Simulation summary

B4Ba2O11Sc2 in P21/c; r2SCAN; bulk modulus: 103 GPa
Na2S4SnZr in P2/c; r2SCAN+rVV10; bulk modulus: 48 GPa
CaGe3La in Fddd; r2SCAN; bulk modulus: 53 GPa
Hg3MoTe2 in P-6m2; r2SCAN; bulk modulus: 23 GPa
La2Mo2O9 in Cmc21; r2SCAN+U; bulk modulus: 58 GPa
HfO6Pb2 in Pbcn; r2SCAN; bulk modulus: 147 GPa
BiTi2 in I41/acd; r2SCAN; bulk modulus: 66 GPa
TlNbO4 in P2/c; r2SCAN; bulk modulus: 150 GPa